Simulation summary

We ran r²SCAN+rVV10 on one Cl2 molecule in amorphous-phase GeS$_{2}$ (at the saddle point of the hop through one cell's limiting aperture, centered 2.29 Å from the closest atom of the undeformed glass, nearest contact Cl–S 2.82 Å) (remark: a learned potential made the glass; for the intact gas, which may also react with the glass) and found that its maximum guest harmonic frequency in the frozen-host approximation is 430 cm⁻¹, its 2nd highest guest harmonic frequency in the frozen-host approximation is 200 cm⁻¹, its 3rd highest harmonic frequency of the guest (host atoms fixed) is 170 cm⁻¹, its rigid-host harmonic frequency ω of guest mode 4 (in descending order of frequency) is 130 cm⁻¹ and its rigid-host harmonic frequency ω of guest mode 5 (in descending order of frequency) is 110 cm⁻¹.